DFT results

LDA predicts that a sheet of SnSb<sub>2</sub>Te<sub>4</sub> (R-3m) (1-layer slab) has a conduction band minimum below the vacuum level of 4.5 eV.

PBE predicts that a (110)-oriented surface of galena (lead(II) sulfide) (8.3 Å thick film) has a conduction band minimum below the vacuum level of 3.2 eV. Measurements on PbS (Fm-3m) find an electron affinity of 4.6 eV (300 K).

PBEsol predicts that a (100)-oriented surface of Ga<sub>2</sub>InN<sub>3</sub> (Cmc2<sub>1</sub>) (5.0 Å thick film) has a conduction band minimum below the vacuum level of 4.8 eV.

PBEsol predicts that a (001)-oriented surface of scheelite-type zirconium germanate (7.9 Å thick film) has a conduction band minimum below the vacuum level of 3.7 eV.

PBEsol gives a (100)-oriented surface of La<sub>2</sub>BaCl<sub>8</sub> (C2/m) (12.6 Å thick film) a conduction band minimum below the vacuum level of 3.5 eV.

r2SCAN predicts that the (010) surface of NaBiS2 (Fdd2) (8.7 Å film) has a conduction band minimum below the vacuum level of 3.8 eV.

revPBE predicts that a (0001)-oriented surface of β-silicon nitride (7.3 Å thick film) has a conduction band minimum below the vacuum level of 3.6 eV. Experiment gives Si3N4 (amorphous) an electron affinity of 2.1 eV.

LDA predicts that a (11-20)-oriented surface of ZnCdS<sub>2</sub> (R3m) (9.8 Å thick film) has a conduction band minimum below the vacuum level of 4.3 eV.